Crystal; Space group; Theory; Result
TiRh2Al; Fm-3m, cubic; HSE06; "D(E) averaged from about 0.2 eV below to about 0.2 eV above EF 0.527 states/eV per atom; ⟨vF⟩ 3.870 10⁵ m/s"
Ru2GeSb; Pmc21, orthorhombic; vdW-DF-cx; D(E) averaged from about 0.2 eV below to about 0.2 eV above EF 0.407 states/eV per atom